First-principles data

According to GGA-PBEsol, ScF3 (Pm-3m) has a computed band gap of 6.26 eV.